Task: estimate the PBE0 result for Hg4S2SeTe (space group P3m1) (ordered P3m1 structure with 10% unlike-atom pairs) (remark: doubtful: it includes the strain energy of another functional's geometry).
Answer: ΔE relative to the P3m1 ordered structure (40% unlike pairs) -1.145 meV/atom